DFT results

Q: What does r²SCAN+rVV10 give for interstitial C in rock-salt PbSe (space group Fm-3m) (remark: the spin is unsure; a lower state may be missing)?
A: The no. of unpaired electrons for defect charge +4 is 0.0, the no. of unpaired electrons for defect charge +2 is 0.0, the no. of unpaired electrons for defect charge +1 is 1, the no. of unpaired electrons for defect charge -1 is 1, the C site-projected magnetic moment inside the PAW augmentation sphere, defect charge +1 is 0.25 μ_B and the C site-projected magnetic moment inside the PAW augmentation sphere, defect charge -1 is 0.20 μ_B.

Q: What does RPBE//rev-vdW-DF2 give for the reaction Ti(CH3)Cp2* → TiCp2* + CH3* on Si-terminated TiSi(210) (axes b < c < a) (remark: the surface itself rearranges; only an estimate, as no saddle converged)?
A: The activation energy (Ea) relative to the adsorbed reactant state is 1.20 eV.

Task: estimate the HSE06 result for Te on O's site in wurtzite ZnO (space group P63mc) (net spin 0 μB at charge +6 and 1 μB at charge +5) (remark: the same atoms are lower as another defect; it has rearranged away from the named sites; one charge is never the lowest (negative U); an unsure charge correction).
Answer: transition level (+5/+6) above Ev 1.16 eV and transition level (+5/+6) below Ec 1.39 eV

Q: What does rev-vdW-DF2 give for SiH2Cl2 adsorbed on Si-terminated PtSi(011) (axes b < a < c) precovered with 3.8 CH3 per nm² (slab cell with a surface area of 1.58 nm²) (remark: this method missed its lab check on clean surfaces)?
A: The adsorption energy ΔE_ads (exothermic negative) is -0.42 eV and the change in E_ads with respect to the pristine surface (positive = less strongly bound) is -0.07 eV.

Q: What does B3LYP-D4/C-PCM give for Si–O bond cleavage in Si(OH)₃-OSiH₃ (a cluster model of SiO₂) by HF₂⁻ in aqueous solution (6 extra explicit H2O, [etchant] = 1 M, associative pathway) (remark: this method missed its lab check)?
A: The ΔG(lower → upper point) at T = 25 °C using the barrier-determining pair from ωB97M-V is 52.0 kJ mol⁻¹.

Q: What does r²SCAN give for a complex of H in an interstitial position and Zr-site La in HfZrO₄ (space group No. 7) (polar orthorhombic phase, alternating Hf/Zr (001) layers, charge state 0)?
A: The O Bader charge (one atom, 2.9 Å from the defect center) is -1.35 e, the Zr Bader charge (one atom, 3.0 Å from the defect center) is 2.66 e, the O Bader charge (one atom, 3.1 Å from the defect center) is -1.33 e, the O Bader charge (one atom, 3.2 Å from the defect center) is -1.35 e, the O Bader charge averaged over 2 atoms located 3.5 Å from the center of the defect is -1.33 e and the O Bader charge (one atom, 3.6 Å from the defect center) is -1.33 e.

Q: What does r²SCAN on HSE06 geometries give for a complex of an As vacancy and a Ga antisite on the As site in GaAs (charge 0, spin 1/2, about C1 symmetry, nucleus: Ga with 4 Ga at 2.41 to 2.58 Å, part of the defect and with the most spin)?
A: The atomic spin population (Voronoi partitioning) is 0.222 electrons.

Q: What does r²SCAN give for the 18 In atoms in a-InGaZnO (In:Ga:Zn = 1:2:1) (quenched sample no. 7, free of defects) (remark: such values missed their lab check, which had only other elements; a learned potential made the glass)?
A: The overall mean magnitude of the ¹¹⁵In NMR quadrupolar coupling C_Q is 195 MHz, the ⟨abs(C_Q)⟩ of ¹¹⁵In over the 6 sites with 5 In–O bonds each is 205 MHz and the ⟨abs(C_Q)⟩ of ¹¹⁵In over the 11 sites with 6 In–O bonds each is 194 MHz.

Q: What does ωB97M-V/SMD//B3LYP-D4 give for the first intermediate in the aqueous cleavage of the Ge-O bond of Ge(OH)-OGeOH (a cluster model of GeO) by HCl (3 further explicit waters, etchant at 1 mol/L, its parts already together, associative path; at this point: adduct)?
A: The WBI(Ge–O_leaving) is 0.80, the q_IAO(central Ge) is 0.91 e and the IAO charge q(O) of the leaving atom is -0.91 e.

Task: estimate the HSE06 on r²SCAN geometries result for an extra Ir atom in amorphous SiOₓ with x = 1.5 (q = 0, average of the lowest-energy sites of the cells) (remark: not checked against measurements; the glass is a bond-switching model).
Answer: E_sol (ref. free Ir atom) -5.32 eV

Q: What does r²SCAN on r²SCAN+rVV10 geometries give for intact adsorbed AlMe2(OiPr) on hydroxyl-free, siloxane-reconstructed α-quartz SiO₂(0001) surface (areal coverage of 0.70 per square nanometer)?
A: The ΔE_vac relative to the adsorbate-free surface is -0.47 eV.

Task: estimate the rev-vdW-DF2 result for the band of the O-H stretch of hydrogen-bonded OH bonded to two Zr (the higher in wavenumber of 2 such; one mode per cell) at the reacting site after the step O-H* + MoO2Cl2 → O-MoO2Cl* + HCl on hydroxylated m-ZrO₂(001) with 7.5 bridging OH/nm² (1.1 nm² per periodic cell) (remark: such values missed their lab check in r2SCAN+rVV10; the product may have lower forms).
Answer: ω_harm 3264 cm-1

Q: What does rev-vdW-DF2 give for the reaction Si2Cl6* → SiCl2SiCl3* + Cl* on Co/Si-terminated CoSi(100) precovered with 3.4 PF3 per nm² (1.17 nm² cell)?
A: The silicon-chlorine distance in the activated complex (bond being broken) is 3.10 Å, the magnitude of the imaginary vibrational wavenumber at the saddle point, slab kept rigid is 68 cm-1, the net adsorbate charge at the transition state from Bader analysis is -0.64 e and the change in forward activation energy on including zero-point energy is -0.01 eV.

Q: What does RPBE//r²SCAN+rVV10 give for the removal of one surface atom as YF3(g) on fluorinated bixbyite Y2O3(111), with 3.1 bridging F per nm², after adsorbing 1.0 HF per nm² (1.94 nm² cell) (remark: not checked against measurements; an upper bound)?
A: The minimum removal energy over the sites sampled, any ligands coming from the surface is 5.64 eV.

Q: What does LAK on r²SCAN geometries give for an O atom (bonded to 1 In, 1 Ga and 2 Zn; 2.89 Å from the defect) at an O vacancy with one H 3.2 Å away (charge -1; as H on metal; the missing O was bonded to 2 In, 1 Ga and 1 Zn; the metals nearest to the vacant site are Ga at 1.5 Å, In at 1.9 Å, In at 2.1 Å, Ga at 3.7 Å and In at 3.8 Å) in amorphous In-Ga-Zn oxide (In:Ga:Zn = 4:1:1) (remark: such values missed their lab check; a learned potential made the glass; it may ionize in a larger cell; metals trap two of the electrons, and in HSE06 such forms are almost never as stable as charge +1; includes a lasting rearrangement of the glass)?
A: The ¹⁷O quadrupolar coupling constant C_Q is -2.53 MHz.

Q: What does r²SCAN+rVV10 give for zinc blende GaN co-doped with 25% Be and 25% Ge on the cation sites (cell and ions relaxed to zero stress, single Ga₂₄Be₁₂Ge₁₂N₄₈ SQS cell) (remark: the same calculation in HSE06 missed its lab check)?
A: The calculated band gap (counting any defect levels) is 2.53 eV.

Q: What does PBEsol on r²SCAN geometries give for Sn_Mo in a-MoN (averaged over sites) (remark: not checked against measurements; a learned potential made the glass; only 2 sites gave a value; sites were chosen for an easy hop of the host's atom)?
A: The activation energy offset from molybdenum self-diffusion by vacancy hopping (migration energy difference minus vacancy binding energy) is -1.84 eV.

Q: What does r²SCAN give for a Ga atom (bonded to 4 O at 1.82 to 1.89 Å) (the highest in coupling of 4 such) in amorphous In-Ga oxide (In:Ga = 1:5) (defect-free, quenched sample 4) (remark: such values missed their lab check; a learned potential made the glass)?
A: The ⁷¹Ga QCC (C_Q) is 16.9 MHz and the quadrupole asymmetry parameter η is 0.71.

Task: estimate the rev-vdW-DF2//r²SCAN+rVV10 result for the reaction PH2* → PH* + H* (decomposition of an adsorbed fragment; the group's H moves to a surface Ge atom that is two bonds from its site, and its P atom bonds to a surface Ge atom that is two bonds from its site) at the two atoms of one dimer (Ge-PH2 and Ge-H) on otherwise clean Ge (001)-2×1 surface with −3.0% in-plane lattice strain (in-plane supercell area 2.41 nm²) (remark: not checked against measurements).
Answer: reaction energy (ΔE_rxn) 0.44 eV and reaction energy to the product, at the best site found 0.04 eV

Task: estimate the HSE06 result for a Ga vacancy near the interface of Al₂O₃ on the Ga-terminated surface of GaAs(001) (6.1 Å from interface 1 toward the GaAs bulk, top cation-terminated (001) GaAs/Al₂O₃ boundary, bonds to 4 As) (remark: one site in one model).
Answer: total spin magnetic moment (q = -2) 1 μ_B, closest As–As distance across the vacancy at charge -2 3.66 Å and Hirshfeld spin on the main spin-bearing atom, As, q = -2 0.33 μ_B

Q: What does PBEsol on HSE06 geometries give for Mn on Sn's site in rutile SnO2 (space group P42/mnm) (charge +1, spin 2, about C2v symmetry, nucleus: Mn with 6 O at 1.85 to 2.05 Å, part of the defect and with the most spin) (remark: transition-metal guests' couplings missed their lab check; the orbital term is left out, and may be large)?
A: The isotropic ⁵⁵Mn HFC a_iso is -91.8 MHz and the A_aniso(⁵⁵Mn) (A∥ = A_iso + 2A_aniso) is 3.89 MHz.

Q: What does RPBE ΔSCF on r²SCAN+rVV10 geometries give for a C atom (bonded to 3 H and N; one of 6 alike) of intact adsorbed HfCp(NMe2)3 on clean Mo(110) surface (areal coverage of 0.89 per square nanometer) (remark: not checked against measurements; partly dissociated, with a bond stretched by over 18%; the hole is probably overscreened in this small cell; a charge-transfer final state, so the main line may lie higher)?
A: The work-function-corrected C 1s BE shift (adsorbate-free surface Φ added) relative to C coordinated to 3 H and one N in tris(dimethylamino)cyclopentadienylhafnium vapor is -0.13 eV.

Task: estimate the PBEsol on r²SCAN geometries result for an extra Ga atom in amorphous Al3O3N (charge +2, Fermi level at mid-gap, mean over cells' lowest sites) (remark: not checked against measurements; a learned potential made the glass).
Answer: formation energy in the Ga-rich limit (bulk Ga reference) 1.51 eV and E_sol (ref. free Ga atom) -1.56 eV

Task: estimate the HSE06 on r²SCAN geometries result for a Ga atom (bonded to 4 O; 3.97 Å from the defect) at interstitial H (charge -1; as H on metal; nearest metals Zn at 1.6 Å, Zn at 1.8 Å, In at 2.6 Å, Ga at 3.1 Å and Ga at 3.4 Å) in a-InGaZnO (In:Ga:Zn = 2:3:1) (remark: such values missed their lab check; a learned potential made the glass; usually not the lowest form at this charge; includes a lasting rearrangement of the glass).
Answer: ⁷¹Ga QCC (C_Q) 14.1 MHz

Q: What does r²SCAN give for Hf₀.₅Zr₀.₅O₂:Zn (Pca2₁, 3.12% cation-site substitution, 1.56% of O sites vacant for charge balance) ((111)-oriented film, ε = +2% (biaxial), one Zr₁₆Hf₁₅ZnO₆₃ special quasirandom structure, monodomain, x1 along the long cell axis, x3 along P referenced to fluorite) (remark: not checked against measurements)?
A: The piezoelectric stress coefficient e33 is -1.28 C/m2, the piezoelectric stress coefficient e31 is -2.87 C/m2, the piezoelectric stress coefficient e32 is -1.91 C/m2, the piezoelectric stress coefficient e15 is -0.43 C/m2 and the piezoelectric stress coefficient e24 is 0.64 C/m2.

Q: What does dielectric-dependent r²SCAN hybrid on r²SCAN geometries give for interstitial boron atom at a 90° Shockley partial dislocation in C (space group No. 227) (Burgers vector 1/6⟨112⟩, line along ⟨110⟩, glide plane (111), core structure: glide set, with the double-period reconstruction, one defect per 10.1 Å of line) (remark: the same calculation in r2SCAN missed its lab check in Si)?
A: The binding energy to the dislocation (positive = attractive) for a mid-gap Fermi level, charge state 0 at the core and -1 in the bulk is 7.10 eV.

Task: estimate the RPBE//rev-vdW-DF2 result for the reaction H₂* → 2 H* on Al-terminated RuAl(100) precovered with 5.6 Cl per nm² (slab cell with a surface area of 1.07 nm²) (remark: not checked against measurements; the search may have missed a lower arrangement of the layer).
Answer: reaction energy E_rxn, non-interacting separate adsorbates -0.40 eV

Task: estimate the PBE0-D3(BJ) on r²SCAN+rVV10 geometries result for the reaction P=O + HCl → P(Cl)-OH of one molecule with one P=O bond in PSG with a 1:8 P:Si atomic ratio (modeled as Si₃₂P₄O₇₄) (attack on P at one representative 1.45 Å double bond whose O is attached to 1 P, with P–O distances of 1.45, 1.57, 1.57 and 1.58 Å around the attacked atom) (remark: the glass is a bond-switching model).
Answer: calculated Γ-point band gap of the cell before the molecule is introduced 7.93 eV, calculated Eg(Γ) of the cell in the reactant complex 7.22 eV, calculated zone-centre energy gap of the cell at the reaction's saddle point 6.53 eV and calculated band gap Eg of the simulation cell (Γ point, product) 6.89 eV

Task: estimate the r²SCAN with HSE06 band edges result for Pd in an interstitial position in Ga₇AlAs₈ (space group No. 216) (ordered alloy, under the most favorable growth conditions for the defect, Δμ_Pd = -0.75 eV relative to the elemental phase) (remark: a lower state may be missing; the defect may not keep this charge in a larger cell; not checked against measurements).
Answer: formation energy at the VBM for charge state +3 2.54 eV

Task: estimate the r²SCAN+rVV10 result for wurtzite ZnO with 8.33% of the anions replaced by S (fully relaxed Zn₄₈O₄₄S₄ supercell).
Answer: volumetric mass density 5.627 g/cm³, effective polar phonon wavenumber perpendicular to c 390 cm-1 and ω_eff,∥ of the polar phonons (∥ c) 371 cm-1

Q: What does PBEsol give for Zr-alloyed RP Sr₄Ti₃O₁₀ (2 Ti → Zr per 2 f.u.) (lowest-energy configuration in the search, zero-stress geometry, symmetry P21/c) (remark: not checked against measurements; the Ruddlesden-Popper cell can't hold tilts that may lower it)?
A: The wavenumber of the lowest-lying optic mode at the Brillouin-zone centre (34-atom cell, no LO–TO splitting) is 62 cm-1 and the highest optical phonon frequency at q = 0 (34-atom cell, no non-analytical correction) is 814 cm-1.

Task: estimate the r²SCAN ΔSCF on HSE06 geometries result for a Hf atom (bonded to 7 O at 1.99 to 2.38 Å; 1.9 Å from the defect's centre; 5.1 Å into the amorphous HfO2 from the SiO2/HfO2 interface nearest the channel's lower face) at an O vacancy (charge +2; 4.8 Å into the amorphous HfO2 from the SiO2/HfO2 interface nearest the channel's upper face) in a stack of HfO2/SiO2 on Si(110) (remark: atoms' shifts narrowly missed their lab check; one small model of the interface; includes a wider rearrangement of the stack; a final state kept from drawing electrons into an empty level; the frozen core made Hf's shifts 21% too large in test molecules).
Answer: Hf 4f binding energy shift relative to the average inside the defect-free amorphous HfO₂ 0.61 eV